Simulation summary

NaLa$_2$FeO$_6$ in P2$_1$/c / DFT-PBE / volume: 12.9 Å³ per atom